Simulation summary

Compound & Symmetry & Case & Theory & Remark & Result \\
\hline
Fe13Si2 & C2/m & (100) surface, 11.3 Å film & WC & doubtful: it includes the strain energy of another functional's geometry & surface energy 2.92 J/m2 \\
In₄BiSb₃O₈ & R-3m, rhombohedral & - & DFT (PBEsol) & - & bulk modulus 127 GPa \\